[r²SCAN] orthorhombic PbLaO₂Br in #63: formation energy = -2.5 eV per atom
[r²SCAN] orthorhombic LiPtO₂ in #47: density = 8.64 g/cm³, energy above competing phases = 124 meV/atom, cohesive energy = 4.38 eV/atom, states at Fermi level = 0.33 per eV per atom